Compound  Symmetry  Case  Theory  Result
Hf  P6<sub>3</sub>/mmc, #194  vacancy-assisted Rh migration, Hf-site substitutional–vacancy pair, vacancy also on the Hf site  r²SCAN  magnetic moment of Rh (at the transition state) 0 μB; relaxation volume (at the transition state) -14.3 Å³; shortest Rh-Hf distance (at the transition state) 2.50 Å
Ta<sub>2</sub>AlC  P6<sub>3</sub>/mmc, #194  vacancy-assisted Rh migration, Al-site substitutional–vacancy pair, vacancy also on the Al site  r²SCAN  magnetic moment of Rh (at the transition state) 0 μB; relaxation volume (at the transition state) 0.9 Å³; shortest Rh-Al distance (at the transition state) 2.47 Å; shortest Rh-Ta distance (at the transition state) 2.57 Å
Ti  P6<sub>3</sub>/mmc, #194  Rh on a lattice site  r²SCAN  magnetic moment of Rh 0 μB; relaxation volume -6.1 Å³; shortest Rh-Ti distance 2.79 Å